ordered VW$_{0.5}$Mo$_{0.5}$ in Fm$\bar{3}$m, #225 by r²SCAN -> bulk modulus K 248 GPa
Hf$_2$AlC MAX phase in P6$_3$/mmc, #194 by PBEsol -> bulk modulus K 144 GPa
YIrSi in Pnma, #62 by r²SCAN -> bulk modulus K 152 GPa
Pt$_2$HfIn in Fm$\bar{3}$m, #225 by r²SCAN -> bulk modulus K 185 GPa
CaCd$_2$As$_2$ in P$\bar{3}$m1, #164 by r²SCAN -> bulk modulus K 55 GPa
Li$_2$EuSiS$_4$ in I$\bar{4}$2m, #121 by r²SCAN -> bulk modulus K 47 GPa
Ag$_2$CdSnTe$_2$Se$_2$ in Fmm2, #42 by r²SCAN+rVV10 -> bulk modulus K 47 GPa
Ca2HgTl in Fm-3m by r²SCAN -> bulk modulus K 40 GPa